Computed values

1. HgPb4Te5 [I4/m, tetragonal]: r2SCAN+rVV10 theoretical density 8.42 g/cm³, energy relative to competing phases 48 meV/atom, cohesion energy 2.94 eV/atom, total density of states (TDOS) at E_F 0.09 per eV per atom
2. Li3NbO4 [I-42m]: r2SCAN+rVV10 theoretical density 3.30 g/cm³, cohesion energy 5.48 eV/atom
3. TlPbTe2Br2 [P4mm]: r2SCAN+rVV10 theoretical density 7.27 g/cm³, cohesion energy 2.87 eV/atom, total density of states (TDOS) at E_F 0.157 per eV per atom
4. Sb2Sc2TeZr [P6_3/mmc, hexagonal]: DFT-r2SCAN theoretical density 6.04 g/cm³, cohesion energy 4.61 eV/atom, total density of states (TDOS) at E_F 0.415 per eV per atom
5. Pd2Sb [P63/mmc]: DFT-r2SCAN theoretical density 10.68 g/cm³, energy relative to competing phases 95 meV/atom, cohesion energy 3.93 eV/atom, total density of states (TDOS) at E_F 0.46 per eV per atom [experiment: Pd2Sb (naldrettite, Cmc21): density = 10.694 g/cm³ (calculated from X-ray cell)]
6. Al2Ir2Mg [I4/mmm, tetragonal]: r2SCAN+rVV10 theoretical density 10.77 g/cm³, cohesion energy 5.65 eV/atom, total density of states (TDOS) at E_F 0.331 per eV per atom
7. AlMg2Pt [P6_3/mmc, hexagonal]: DFT-r2SCAN theoretical density 6.35 g/cm³, energy relative to competing phases -65 meV/atom, cohesion energy 3.93 eV/atom, total density of states (TDOS) at E_F 0.27 per eV per atom
8. Cd3Mg3Sc2 [R3m, rhombohedral]: DFT-PBEsol theoretical density 5.03 g/cm³, total density of states (TDOS) at E_F 0.42 per eV per atom
9. antiperovskite OSnSr3 [Pm-3m, cubic]: r2SCAN+rVV10 theoretical density 4.91 g/cm³, energy relative to competing phases -65 meV/atom, cohesion energy 4.17 eV/atom, total density of states (TDOS) at E_F 0.00 per eV per atom [experiment: density = 4.78 g/cm³ (perovskite type)]
10. F7K2V [Imm2, orthorhombic]: r2SCAN+rVV10 theoretical density 2.59 g/cm³, cohesion energy 4.32 eV/atom
11. C2LiO6Sb [R-3, rhombohedral]: DFT-r2SCAN theoretical density 3.87 g/cm³, energy relative to competing phases 51 meV/atom, cohesion energy 5.16 eV/atom
12. SrAg4As2 [R-3m]: DFT-r2SCAN theoretical density 7.56 g/cm³, energy relative to competing phases 25 meV/atom, cohesion energy 3.09 eV/atom, total density of states (TDOS) at E_F 0.08 per eV per atom
13. Al6SbSi4 [R-3c, rhombohedral]: DFT-PBEsol theoretical density 3.42 g/cm³, total density of states (TDOS) at E_F 0.45 per eV per atom
14. As2BCsLi2 [I4/mmm, tetragonal]: r2SCAN+rVV10 theoretical density 3.56 g/cm³, cohesion energy 3.26 eV/atom
15. Br2H3NSn [Cm, monoclinic]: r2SCAN+rVV10 theoretical density 3.77 g/cm³, energy relative to competing phases 11 meV/atom, cohesion energy 3.23 eV/atom
16. CsKLiGaF6 [F-43m]: DFT-r2SCAN theoretical density 4.25 g/cm³, energy relative to competing phases 55 meV/atom, cohesion energy 4.17 eV/atom
17. LiScPt2 [Fm-3m]: DFT-r2SCAN theoretical density 11.83 g/cm³, energy relative to competing phases 36 meV/atom, cohesion energy 5.26 eV/atom, total density of states (TDOS) at E_F 0.38 per eV per atom
18. lithium tetrahydridogallate (LiGaH4) [I4_1, tetragonal]: DFT-r2SCAN theoretical density 2.03 g/cm³, energy relative to competing phases 42 meV/atom, cohesion energy 2.41 eV/atom
19. AuK2Tl [Cmcm, orthorhombic]: DFT-r2SCAN theoretical density 5.47 g/cm³, energy relative to competing phases 75 meV/atom, total density of states (TDOS) at E_F 0.63 per eV per atom
20. ClF2H [Cmc2_1, orthorhombic]: r2SCAN+D4 theoretical density 2.04 g/cm³, energy relative to competing phases 72 meV/atom
21. Ba2HoTaO6 [I4/m]: DFT-r2SCAN theoretical density 7.94 g/cm³, energy relative to competing phases -89 meV/atom
22. barium azide (Ba(N3)2) [C2/m, monoclinic]: DFT-r2SCAN theoretical density 2.96 g/cm³, energy relative to competing phases 94 meV/atom, cohesion energy 4.59 eV/atom [experiment: Ba(N3)2 (P21/m): density = 3.22 g/cm³]
23. MoMnGe [F-43m]: DFT-r2SCAN theoretical density 7.99 g/cm³, energy relative to competing phases 224 meV/atom, cohesion energy 4.20 eV/atom, total density of states (TDOS) at E_F 0.32 per eV per atom
24. bismuth(III) selenide (Bi2Se3) [Pnnm, orthorhombic]: DFT-r2SCAN theoretical density 6.88 g/cm³, energy relative to competing phases -72 meV/atom, cohesion energy 2.86 eV/atom [experiment: Bi2Se3 (R-3m): density = 7.51 g/cm³ (298 K), cohesive energy = 2.62 eV per atom (heats of formation)]